Computed values

harmonic transition-state theory on r2SCAN+rVV10//rev-vdW-DF2 run on HCOOH* + I* → HCOO* + HI* step on the (321) surface of Mo (remark: the same calculation in rev-vdW-DF2 missed its lab check on barriers) finished: 200 °C forward rate constant per site at unit coverages, log10(k/s⁻¹) = -1.3, 300 °C forward rate constant per site at unit coverages, log10(k/s⁻¹) = 1.2, 400 °C forward rate constant per site at unit coverages, log10(k/s⁻¹) = 2.9, log10 of the reverse rate constant in s⁻¹ at 300 °C, per site at unit coverages = 10.6
harmonic transition-state theory on rev-vdW-DF2 run on the reaction Ti(CH3)(Cp)* → Ti(Cp)* + CH3* on N/Ti-terminated TiN(100) (remark: this method missed its lab check on barriers; the saddle has no imaginary mode on a rigid slab) finished: log10(k1/s⁻¹), forward step, T = 200 °C = -0.2, log10(k1/s⁻¹), forward step, T = 300 °C = 2.2, log10(k1/s⁻¹), forward step, T = 400 °C = 3.8, log10 of the reverse rate constant in s⁻¹ at 300 °C, per site at unit coverages = 11.5
harmonic transition-state theory on optB88-vdW//rev-vdW-DF2 run on surface reaction SiH₄_ads + F_ads → SiH₃_ads + HF_ads on Si-terminated C54-TiSi₂(111) (remark: the same calculation in rev-vdW-DF2 missed its lab check on barriers; a pose with a barely broken bond is lower; the barrier may be far too high, as the path may not begin at the reactant's lowest pose) finished: 200 °C forward rate constant per site at unit coverages, log10(k/s⁻¹) = -5.1, 300 °C forward rate constant per site at unit coverages, log10(k/s⁻¹) = -2.5, 400 °C forward rate constant per site at unit coverages, log10(k/s⁻¹) = -0.6
harmonic transition-state theory on r2SCAN+rVV10//rev-vdW-DF2 run on the reaction cyclo[CH2CH2CH2CH2CH2CH]* → cyclo[CH2CH2CH2CH2CHCH]* + H* on Ir(111) (remark: the same calculation in rev-vdW-DF2 missed its lab check on barriers) finished: log10(k1/s⁻¹), forward step, T = 200 °C = 8.0, log10(k1/s⁻¹), forward step, T = 300 °C = 9.0, log10(k1/s⁻¹), forward step, T = 400 °C = 9.7, log10 of the reverse rate constant in s⁻¹ at 300 °C, per site at unit coverages = 5.8